| crystal | system | functional | remark | ¹¹⁵In quadrupolar coupling constant C_Q [MHz] |
|---|---|---|---|---|
| indium gallium oxide (amorphous, 2 In per 1 Ga) | In atom (bonded to 6 O at 2.06 to 2.65 Å), melt-quench model no. 8, without defects | r2SCAN with semicore states | such values missed their lab check, which had only other elements; a learned potential made the glass; the sign means little, as η is near 1 | 246 |
| indium zinc oxide (amorphous, 5 In per 1 Zn) | In atom (bonded to 5 O at 2.08 to 2.15 Å), melt-quench model no. 3, without defects | r2SCAN with semicore states | such values missed their lab check, which had only other elements; a learned potential made the glass; the sign means little, as η is near 1 | 133 |
| indium zinc oxide (amorphous, 2 In per 1 Zn) | In atom (bonded to 6 O; 3.99 Å from the defect) at an O vacancy (charge 0; the missing O was bonded to 1 In and 3 Zn; nearest metals Zn at 1.9 Å, In at 2.2 Å, Zn at 2.3 Å, Zn at 2.3 Å and In at 3.3 Å) | HSE06 on r2SCAN geometries | such values missed their lab check, which had only other elements; a learned potential made the glass; includes a lasting rearrangement of the glass | 225 |